Calculated properties

MACE-MPA-0 (machine-learned potential) predicts that BaAlBTiO6 (R3) (remark: doubtful: the cell and its end members may not have kept one structure) has an energy of mixing from BaB2TiO6 and BaAl2TiO6 in the R-3 structure of 82.94 meV/atom.